Computed values

## clean Si(001)-2×1, reaction NH3(g) → NH2* + H* (dissociative adsorption) at neighbouring atoms of two dimers in one row (bare Ge and bare Ge), 2.36 nm² cell
transition-state theory on RPBE//r2SCAN+rVV10 results
remark: r2SCAN+rVV10 missed its lab check on barriers; a state with two lone dangling bonds may have a lower, spin-polarized form
log10(rate/s⁻¹) per free site from the gas at 1 Torr, 400 °C: -1.9
log10(rate/s⁻¹) per free site from the gas at 1 Torr, 600 °C: -1.0
log10(rate/s⁻¹) per free site from the gas at 1 Torr, 800 °C: -0.3
log10(rate/s⁻¹) per free site from the gas at 1 Torr, 1000 °C: 0.1

## Si(100) 2×1 with both atoms of every dimer bearing one F, etch step (*Si)2(*SiF)GeF + HF(g) → (*Si)(*SiF)GeF2 + *SiH (HF breaking the Ge-Si back bond; Ge in place of the reacting Si atom), 1.18 nm^2 surface supercell
transition-state theory on rev-vdW-DF2//r2SCAN+rVV10 results
remark: r2SCAN+rVV10 missed its lab check on barriers
log10(rate/s⁻¹) per free site, from the gas at 1 Torr and 25 °C: -17.0
log10(rate/s⁻¹) per free site, from the gas at 1 Torr and 250 °C: -8.4
log10(rate/s⁻¹) per free site, from the gas at 1 Torr and 600 °C: -3.8
log10 of the first-order rate constant in s⁻¹ for reaction of the adsorbed reactant at 25 °C: -14.8
log10 of the first-order rate constant in s⁻¹ for reaction of the adsorbed reactant at 250 °C: -3.0
log10 of the first-order rate constant in s⁻¹ for reaction of the adsorbed reactant at 600 °C: 3.3

## α-cristobalite SiO2(101) slab terminated by 4.9 single Si–OH groups per nm² of surface, etch step (*O)2GeF2 + H2O(g) → (*O)GeF2(OH) + *OH (H2O breaking the Ge-O back bond; once the site has reacted with 1 HF; Ge in place of the reacting Si atom), supercell cross-section 1.63 nm²
transition-state theory on HSE06-D3(BJ)//r2SCAN+rVV10 with a CCSD(T) cluster correction results
remark: r2SCAN+rVV10 missed its lab check on barriers
log10(r/s⁻¹) for barrier crossing per vacant site from the gas at 1 Torr and 25 °C: -5.5
log10(r/s⁻¹) for barrier crossing per vacant site from the gas at 1 Torr and 250 °C: -2.7
log10(r/s⁻¹) for barrier crossing per vacant site from the gas at 1 Torr and 600 °C: -1.1
base-10 logarithm of the first-order rate constant in s⁻¹ for reaction of the adsorbed reactant at 25 °C: 1.5
base-10 logarithm of the first-order rate constant in s⁻¹ for reaction of the adsorbed reactant at 250 °C: 6.3

## bare wz-ZnO(10-10), ligand transfer O* + CF4 → O-CF3* + F*, which hands F to a top Zn atom (originally bonded to 3 O), 1.34 nm^2 surface supercell
transition-state theory on HSE06-D3(BJ)//r2SCAN+rVV10 results
remark: not checked against measurements
log10(rate/s⁻¹) per free site, from the gas at 1 Torr and 150 °C: -25.5
log10(rate/s⁻¹) per free site, from the gas at 1 Torr and 250 °C: -20.1
log10(rate/s⁻¹) per free site, from the gas at 1 Torr and 350 °C: -16.5
log10 of the first-order rate constant in s⁻¹ for reaction of the adsorbed reactant at 150 °C: -17.7
log10 of the first-order rate constant in s⁻¹ for reaction of the adsorbed reactant at 250 °C: -12.0
log10 of the first-order rate constant in s⁻¹ for reaction of the adsorbed reactant at 350 °C: -8.2

## Ge(100)-2×1 with the dangling bond of every dimer atom saturated by one H, etch step (*Ge)2(*GeH)GeH + H2(g) → (*Ge)2GeH2 + *GeH2 (H2 breaking the Ge-Ge dimer bond), supercell cross-section 1.28 nm²
transition-state theory on HSE06-D3(BJ)//r2SCAN+rVV10 results
remark: r2SCAN+rVV10 missed its lab check on barriers
log10(r/s⁻¹) for barrier crossing per vacant site from the gas at 1 Torr and 25 °C: -29.2
log10(r/s⁻¹) for barrier crossing per vacant site from the gas at 1 Torr and 250 °C: -14.2
log10(r/s⁻¹) for barrier crossing per vacant site from the gas at 1 Torr and 600 °C: -6.1

## NH2/NH-terminated β-Si3N4(0001) (6.0 NH2/nm², 6.0 NH/nm²), etch step (*N)2(*NH)Si(CF3) + HCl(g) → (*N)2(*NH)SiCl + CHF3(g) (HCl replacing CF3), supercell cross-section 1.50 nm²
transition-state theory on RPBE//r2SCAN+rVV10 results
remark: r2SCAN+rVV10 missed its lab check on barriers
log10(r/s⁻¹) for barrier crossing per vacant site from the gas at 1 Torr and 25 °C: -34.5
log10(r/s⁻¹) for barrier crossing per vacant site from the gas at 1 Torr and 250 °C: -18.3
log10(r/s⁻¹) for barrier crossing per vacant site from the gas at 1 Torr and 600 °C: -9.6

## clean Si(001)-2x1, one Sn in the nearest non-bonded like site of the top layer, reaction PH3(g) → PH2* + H* (dissociative adsorption) at the two atoms of one dimer (bare Si and bare Si), periodic surface cell, 2.36 nm²
transition-state theory on r2SCAN+rVV10 results
remark: this method missed its lab check on barriers
log10(rate/s⁻¹) per free site from the gas at 1 Torr, 800 °C: 4.6
log10(rate/s⁻¹) per free site from the gas at 1 Torr, 1000 °C: 4.4

## hydroxylated anatase-phase TiO2 (001), terminal OH site density 4.7 per nm², reaction O-Ti(NMe2)3* + H2O → O-Ti(NMe2)2(OH)* + HNMe2 (co-reactant's ligand exchange; following O-H* + Ti(NMe2)4 → O-Ti(NMe2)3* + HNMe2; the grafted Ti is bonded to one O of the surface), periodic surface cell, 1.28 nm²
transition-state theory on HSE06-D3(BJ)//r2SCAN+rVV10 results
remark: r2SCAN+rVV10 missed its lab check on barriers; a barrierless path may exist; a higher saddle may lie on the way; a lower path may exist
log10(rate/s⁻¹) per free site from the gas at 1 Torr, 100 °C: -0.7
log10(rate/s⁻¹) per free site from the gas at 1 Torr, 200 °C: -0.1
log10(rate/s⁻¹) per free site from the gas at 1 Torr, 300 °C: 0.3
log10(rate/s⁻¹) per free site from the gas at 1 Torr, 400 °C: 0.7
log₁₀ of the first-order rate constant for reaction from the adsorbed state, in s⁻¹, at 100 °C: 1.7
log₁₀ of the first-order rate constant for reaction from the adsorbed state, in s⁻¹, at 200 °C: 4.0

## clean Si(001) 2×1, reaction SiH3CH3(g) → SiH2CH3* + H* (dissociative adsorption; SiH2CH3 goes to the Si atom and H to the Ga atom) at the two atoms of one dimer (bare Si and bare Ga), periodic surface cell, 2.36 nm²
transition-state theory on rev-vdW-DF2//r2SCAN+rVV10 results
remark: r2SCAN+rVV10 missed its lab check on barriers; a lower path may exist
log10(rate/s⁻¹) per free site from the gas at 1 Torr, 400 °C: 0.2
log10(rate/s⁻¹) per free site from the gas at 1 Torr, 600 °C: 0.8
log10(rate/s⁻¹) per free site from the gas at 1 Torr, 800 °C: 1.2
log10(rate/s⁻¹) per free site from the gas at 1 Torr, 1000 °C: 1.5
log₁₀ of the first-order rate constant for reaction from the adsorbed state, in s⁻¹, at 400 °C: 7.4
log₁₀ of the first-order rate constant for reaction from the adsorbed state, in s⁻¹, at 600 °C: 8.6

## H-covered 4H-SiC(0001), reaction AlCH3(g) + H* → AlH(CH3)* (insertion in a surface bond) at a surface Si atom, 0.98 nm² cell
transition-state theory on HSE06-D3(BJ)//r2SCAN+rVV10 results
remark: not checked against measurements
log10(rate/s⁻¹) per free site from the gas at 1 Torr, 1100 °C: 1.9
log10(rate/s⁻¹) per free site from the gas at 1 Torr, 1350 °C: 2.1
log10(rate/s⁻¹) per free site from the gas at 1 Torr, 1600 °C: 2.3
log₁₀ of the first-order rate constant for reaction from the adsorbed state, in s⁻¹, at 1100 °C: 9.5

## H-covered AlN(0001)-2×2 with N adatoms, reaction Al(CH3)3(g) + H* → Al(CH3)2* + CH4(g) (exchange with a surface group; the molecule's C atom bonds to the surface group's H atom, and the rest of the molecule stays on the surface) at a surface N adatom, 1.00 nm² cell
transition-state theory on HSE06-D3(BJ)//r2SCAN+rVV10 results
remark: not checked against measurements
log10(rate/s⁻¹) per free site from the gas at 1 Torr, 1100 °C: 1.2
log10(rate/s⁻¹) per free site from the gas at 1 Torr, 1350 °C: 1.1
log10(rate/s⁻¹) per free site from the gas at 1 Torr, 1600 °C: 1.0
log10 k (s⁻¹) for barrier crossing starting from an intermediate, 1100 °C: 7.3
log10 k (s⁻¹) for barrier crossing starting from an intermediate, 1350 °C: 8.1
log10 k (s⁻¹) for barrier crossing starting from an intermediate, 1600 °C: 8.8

## five-coordinate site of GaF3(01-12), ligand transfer F* + SiCl4 → Cl* + SiFCl3, which hands Cl to a top Ga atom (originally bonded to 5 F), 2.01 nm^2 surface supercell
transition-state theory on rev-vdW-DF2//r2SCAN+rVV10 results
remark: r2SCAN+rVV10 missed its lab check on barriers
log10(rate/s⁻¹) per free site, from the gas at 1 Torr and 150 °C: 1.3
log10(rate/s⁻¹) per free site, from the gas at 1 Torr and 250 °C: 1.1
log10(rate/s⁻¹) per free site, from the gas at 1 Torr and 350 °C: 1.0
log10 of the first-order rate constant in s⁻¹ for reaction of the adsorbed reactant at 150 °C: 7.2
log10 of the first-order rate constant in s⁻¹ for reaction of the adsorbed reactant at 250 °C: 8.1
log10 of the first-order rate constant in s⁻¹ for reaction of the adsorbed reactant at 350 °C: 8.7